formula  symmetry  system  method  remark  result  experiment
Co12FeIr  No. 148  -  revTPSS  -  magnetization M 1.67 Bohr magnetons per atom  -
1T-hafnium(IV) sulfide  -  nanosheet, 4L  PBE0@PBE  -  ionization energy 7.25 eV  -
Br5Cl3TaY  No. 1  -  DFT-LDA  doubtful: it includes the strain energy of another functional's geometry  formation energy from the elements -1.67 eV per atom  -
GeSe6Sn2  No. 162  -  PET-OMAD-S+D3(BJ) (machine-learned potential)  without LO-TO splitting  highest-frequency Γ mode without LO–TO splitting 246 cm^-1  -
Ge3Pt4SiTi4  No. 38  Hf-for-Ti substitution (HfTi) (site 2 of 3), 1 in every 8 substituted  optB88-vdW  doubtful: it includes the strain energy of another functional's geometry  substitutional energy -0.16 eV  -
In2SeTe  -  Br-for-Te substitution (BrTe) in a sheet, 1 in every 9 substituted  r2SCAN meta-GGA  doubtful: it includes the strain energy of another functional's geometry  substitutional energy 0.29 eV  -
Al3As2Ga2P3  No. 8  -  PET-OMAD-S (machine-learned potential)  -  lowest zone-centre optic mode frequency (negative when imaginary) 71.69 cm^-1  -
β-trisilicon tetranitride(0001) slab  -  4.4 Å thick layer  DFT (PBEsol)  -  electron affinity χ 4.69 eV  Si3N4 (amorphous): electron affinity 2 eV